| Compound | Symmetry | Theory | Remark | Highest Γ-point phonon frequency [1/cm] |
|---|---|---|---|---|
| In2AlGaNAs3 | Cm | DFT-PBEsol | without LO-TO splitting | 595 |
| Ag2ZnSiS4 | I-4 | PET-OMAD-S (machine-learned potential) | without LO-TO splitting | 482 |